DFT results

alpha-quartz SiO2 (space group P3221), interstitial Si, charge +2, C1 symmetry / HSE06 at r²SCAN's lattice (remark: further local modes may be missing) / bond length Si-O (the shortest at the defect) 1.611 Å
Si(100)-(2×1), with one H on each dimer atom, Si atom (in C8H11O2Si; bonded to 2 O and C, and to Si of the surface) of the adsorbed product of the step Si-H* + SiPh(OMe)3 → Si-SiPh(OMe)2* + MeOH, coverage 0.85 per nm² / r²SCAN+rVV10 (remark: the product may have lower forms) / bond length Si-O 1.64 Å / bond length Si-C 1.86 Å / bond length Si-Si (to the surface) 2.35 Å / height above the adsorbate-free surface's top heavy atom 2.2 Å